Computed values

We ran HSE06 on r2SCAN geometries on an O atom (bonded to 2 In, 1 Ga and 1 Zn; 3.98 Å from the defect) at interstitial H (charge -1; as a hydroxyl; nearest metals Zn at 2.4 Å, Ga at 2.5 Å, In at 2.6 Å, In at 2.7 Å and Zn at 3.0 Å) in a-InGaZnO4 cooled at a rate of 3 × 10¹² K/s (remark: such values missed their lab check; a learned potential made the glass; it may ionize in a larger cell; metals trap two of the electrons, and in HSE06 such forms are almost never as stable as charge +1; includes a lasting rearrangement of the glass) and found that its quadrupole coupling C_Q of ¹⁷O is 2.83 MHz.